DFT results

isolated Na atom on unsupported graphene with a divacancy whose rim has 4 C sites occupied by O, as adsorbed; r²SCAN+rVV10; Na Bader charge: 0.92 e; distance of closest approach between Na and O atoms: 2.26 angstrom
Ge–Ge bond rupture on H₂O attack in aqueous medium (germanium represented by the cluster Ge(OH)3–GeH3), alternative direct route with no adduct rather than the lowest route found, in neat water with 3 additional explicit waters; PBE0-D3(BJ)/SMD//B3LYP-D4 (remark: this method missed its lab check; ωB97M-V's barriers for Ge and SiGe are far above those from measured etch rates); ΔG‡ at 25 °C (maximum rise in G from the reactants or any prior minimum): 148.8 kJ mol⁻¹
CO2(ads) on Cu(111); RPBE//rev-vdW-DF2 (remark: the same calculation in rev-vdW-DF2 missed its lab check); energy of adsorption (negative = exothermic): 0.08 eV; formation energy referenced to gas-phase H2O, CH4 and H2: 2.10 eV
gaseous Nb4F20, from the crystal with space group C2/m, 1 formula unit per primitive cell; rev-vdW-DF2; μ: 0.00 D; average Nb–F bond length: 1.934 angstrom
elementary step CNH2* → NH2* + C* on TiN(100) with mixed N/Ti termination; optB88-vdW//rev-vdW-DF2 (remark: the same calculation in rev-vdW-DF2 missed its lab check); Ea from the adsorbed reactant: 0.62 eV
Al(CH3)3Cl* + NiCl* → Al(CH3)2Cl* + Ni(CH3)Cl* step on the (110) surface of NiAl with mixed Al/Ni termination; rev-vdW-DF2 (remark: this method puts whole depositions too far uphill); reaction energy relative to isolated adsorbed species, without coadsorbate interactions: -0.89 eV
fcc Ir Σ9 (114)[1-10] symmetrical tilt grain boundary with Al impurity, area per solute atom of 1.25 nm²; RPBE (remark: only its sign in r2SCAN was checked against measurements; the parted cell's thin grains changed as it relaxed); solute-induced change in the work of separation per solute atom in the Rice-Wang model, lowest-energy site on either fracture surface (negative = embrittling): -0.39 eV
wurtzite Ga0.75Sc0.25N with 16.7% La on the cation sublattice, no applied stress, one SQS realization with cell contents Ga28Sc12La8N48, uniformly poled (one domain); DFT-LDA (remark: the same calculation in r2SCAN+rVV10 missed its lab check); piezoelectric charge constant d33: 18.3 pm/V; piezoelectric charge constant d31: -8.3 pm/V; piezoelectric charge constant d15: -9.7 pm/V; substrate-clamped piezoelectric response d33,f along c: 8.93 pm/V
amorphous SiO2 with 4.1×10¹⁴ OH/cm², reaction [C4H9O3P]H* + HfCl4 → [C4H9O3P]HfCl3* + HCl at a full inhibitor layer of butylphosphonic acid (bound by BuPO3H2 + OH* → PC4H10O3* + H2O; 3.4 per nm²), 1.45 nm² slab cell, gas phase at 10 Pa; transition-state theory on optB88-vdW//r²SCAN+rVV10 (remark: not checked against measurements; an unconfirmed saddle; one patch of a glass that a learned potential made; the slab has a lower form; with estimated vibrations); kB T² d ln k/dT for the reaction from the adsorbed state at 250 °C: 0.80 eV; common logarithm of the forward reaction rate coefficient (per second, from the adsorbed state) at 250 °C: 5.4; decadic logarithm of the reaction probability per incident molecule at 250 °C: 0.0
C dangling bond (backed by three Si, a C adatom over a second-layer C) with added H near the interface of SiO2 on the polar faces of 4H-SiC (model 2), 0.4 Å into the amorphous SiO2 from interface 1, the Si face (0001) of 4H-SiC against SiO2; HISS (remark: one site in one model; shallow levels aren't counted; a lower structure may be missing; the defect moves or rebonds away from this site); most stable defect charge state at the valence-band edge of 4H-SiC: 2 e; lowest-formation-energy charge state at the 4H-SiC conduction band minimum: 0.00 e
the gas-phase dissociation Rh(Me-amd)(CO)2⁺ → Rh(CO)2 + Me-amd⁺ (rearranged), Me-amd: N,N'-dimethylacetamidinato; ωB97M-V//ωB97X-D3(BJ) (remark: not checked against measurements); reaction energy for dissociation at 0 K: 4.82 eV
t-phase HfO2 (space group P42/nmc) with 3.12 cation% La and 3.12 cation% Nb, no applied stress, one SQS realization with cell contents Hf30LaNbO64; r²SCAN+rVV10 (remark: the tetragonal cell is distorted, and is tetragonal only on average); effective coordination number around O: 3.3; mean bond length of oxygen atoms: 2.129 angstrom